Within rev-vdW-DF2//r2SCAN+rVV10, the reaction [C2H5S2]* + MoO2Cl2 → Cl* + [C2H5S2]MoO2Cl at a full inhibitor layer of 1,2-ethanedithiol (bound by ethanedithiol + OH* → C2H5S2* + H2O; 2.7 per nm²), less one molecule per cell, on a-Al2O3 with an OH site density of 7.2 sites/nm² (lateral cell area: 1.11 nm²) (remark: not checked against measurements; one patch of a glass that a learned potential made; the slab has a lower form) is found to have a saddle-point energy relative to the isolated reactants of -0.60 eV, an activation barrier from the adsorbed state of 0.71 eV, a ΔE_rxn (separated reactants → adsorbed products) of -1.18 eV and a ΔE, separated reactants → separated products of -0.26 eV.
The reaction [C5H5N]* + Ru(PhEt)(Et-chd) → [C5H5N]Ru(PhEt)* + Et-chd (Ru(PhEt)(Et-chd) = (1-ethyl-1,4-cyclohexadiene)(ethylbenzene)ruthenium) at a full inhibitor layer of pyridine (bound by pyridine → pyridine*; 2.5 per nm²), less one molecule per cell, on clean (0001) facet of Ru (lateral cell area: 1.57 nm²) was studied in r2SCAN+rVV10 (remark: not checked against measurements; from a constrained structure, not a true saddle), where its saddle-point energy relative to the isolated reactants equals 0.73 eV and its activation barrier from the adsorbed state equals 2.42 eV.
The reaction SiH3(NiPr2) → SiH2(NiPr2)* + H* (SiH3(NiPr2) = (diisopropylamino)silane) at a full inhibitor layer of (dimethylamino)trimethylsilane (bound by SiMe3(NMe2) → SiC5H14N* + ½ H2; 2.0 per nm²), less one molecule per cell, on clean (110) facet of W (lateral cell area: 1.48 nm²) was studied in r2SCAN+rVV10 (remark: not checked against measurements), where its saddle-point energy relative to the isolated reactants equals -3.60 eV, its activation barrier from the adsorbed state equals 0.04 eV and its ΔE_rxn (separated reactants → adsorbed products) equals -4.00 eV.
Within optB88-vdW//r2SCAN+rVV10, the reaction [CH3O3S]* + Mo(CO)6 → [CH3O3S]Mo(CO)5* + CO at a full inhibitor layer of methanesulfonic acid (bound by MeSO3H + OH* → CH3SO3* + H2O; 3.4 per nm²) on amorphous SiO2 with 4.1 OH per nm² (1.45 nm² cell) (remark: not checked against measurements; one patch of a glass that a learned potential made; the slab has a lower form) is found to have a saddle-point energy relative to the isolated reactants of 0.72 eV, an activation barrier from the adsorbed state of 1.50 eV, a ΔE_rxn (separated reactants → adsorbed products) of 0.26 eV and a ΔE, separated reactants → separated products of 0.50 eV.
The reaction AlMe2(OiPr) → C5H12AlO* + H* (by C-H scission; AlMe2(OiPr) = isopropoxodimethylaluminium) at a full inhibitor layer of acetylacetone (enol) (bound by Hacac → C5H7O2* + ½ H2; 2.7 per nm²) on clean (111) facet of Cu (lateral cell area: 1.48 nm²) was studied in r2SCAN+rVV10 (remark: not checked against measurements; the inhibitors move aside, over an unknown barrier), where its saddle-point energy relative to the isolated reactants equals 0.81 eV, its activation barrier from the adsorbed state equals 2.07 eV, its transition-state destabilization by the inhibitor (positive if raised), inhibited minus uninhibited surface at their respective best sites equals 1.55 eV and its ΔE_rxn (separated reactants → adsorbed products) equals -1.23 eV.
Within HSE06-D3(BJ)//r2SCAN+rVV10, the reaction [C2F3O2]* + MoCl5 → Cl* + [C2F3O2]MoCl4 at a full inhibitor layer of CF3COOH (bound by CF3COOH + NH2* → C2O2F3* + NH3; 3.4 per nm²), less one molecule per cell, on NH2/NH-terminated amorphous Si3N4 (4.3 NH2/nm², 4.3 NH/nm²) (lateral cell area: 1.16 nm²) (remark: not checked against measurements; its edge-sharing tetrahedra may be unusually reactive; one patch of a glass that a learned potential made; the slab has a lower form) is found to have a saddle-point energy relative to the isolated reactants of 1.49 eV, an activation barrier from the adsorbed state of 2.64 eV, a ΔE_rxn (separated reactants → adsorbed products) of -0.30 eV and a ΔE, separated reactants → separated products of 0.30 eV.
The reaction Ru(tmm)(CO)3 → Ru(tmm)(CO)2* + CO* (Ru(tmm)(CO)3 = tricarbonyl(trimethylenemethane)ruthenium) at a full inhibitor layer of CF3COOH (bound by CF3COOH → C2O2F3* + ½ H2; 5.6 per nm²) on TiN (100), bare (lateral cell area: 1.78 nm²) was studied in optB88-vdW//r2SCAN+rVV10 (remark: not checked against measurements; from a constrained structure, not a true saddle), where its saddle-point energy relative to the isolated reactants equals 5.37 eV and its transition-state destabilization by the inhibitor (positive if raised), inhibited minus uninhibited surface at their respective best sites equals 5.94 eV.
Within rev-vdW-DF2//r2SCAN+rVV10, the reaction [C6H13S]* + HfCl4 → Cl* + [C6H13S]HfCl3 at a full inhibitor layer of hexanethiol (bound by HexSH + OH* → C6H13S* + H2O; 4.2 per nm²) on a-HfO2 with an OH site density of 6.7 sites/nm² (lateral cell area: 1.19 nm²) (remark: not checked against measurements; from a constrained structure, not a true saddle; one patch of a glass that a learned potential made; the top may be a constrained point on the way into the layer) is found to have a saddle-point energy relative to the isolated reactants of 0.31 eV.